Simulation summary

## C at the asymmetric 35.4° grain boundary (1 -4 1)/(-11 -4 5) (Σ27) in fcc Cu, lowest-energy configuration found, 2.46 solute atoms/nm²
r²SCAN results
remark: the solute changed the boundary's structure
shortest C-Cu contact: 1.96 Å
average Bader charge of the C solute atoms: -0.68 e
average Voronoi volume of the C solute atoms: 7.5 Å³